Calculated properties

vdW-DF-C09 run on Ba2CaWO6 (I4/m) finished: B0 = 124 GPa
PBE run on Zr4CN3 (No. 221) finished: volume = 12.4 A^3/atom
HSE06@PBE run on GaAl3B2N6 (No. 156) finished: theoretical Eg^dir = 5.007 eV
rev-vdW-DF2 run on Ge2Y2Te5 (No. 164), -1.5% uniaxial strain along [1-100] finished: mean strain normal to the load axis = 0.366 %
rev-vdW-DF2 run on TiMo4Te6Se4 (No. 156) finished: volume = 23.4 A^3/atom
SevenNet-l3i5 (machine-learned potential) run on Ca2SeSO2 (No. 160) finished: volume = 20.4 A^3/atom
GLLB-SC run on monoclinic Li2ZrO3 (C2/c) (remark: doubtful) finished: hole effective mass (harmonic mean over directions) = 1.876 mₑ
PBE run on MgMnZnN3 (No. 9), +2.4% biaxial strain in the (100) plane finished: d_max from Mg to its first coordination shell = 2.146 angstrom, ε⊥ (normal to the (100) plane) = -1.806 %